Computed values

[rev-vdW-DF2] α-cristobalite SiO2(101) surface with 4.9 single silanol groups per nm², band of the bend of OH bonded to Hf and Si (one mode per cell) at the reacting site before the step O-HfCl3* + MeNH2 → O-HfCl2(NHMe)* + HCl (earlier: HfCl4 binds at O-H and loses Cl as HCl), simulation cell of 1.6 nm² (remark: such values missed their lab check in r2SCAN+rVV10): harmonic wavenumber = 1124 cm⁻¹